Q: What does DD-r2SCANH give for Cs2PoBrCl5 (space group I4mm) ((100)-plane biaxial strain: +3%)?
A: The theoretical band gap is 5.3 eV.

Task: estimate the vdW-DF-C09 result for PbCO2Cl (space group C2/m) ((010)-plane biaxial strain: -2%).
Answer: theoretical band gap 2.6 eV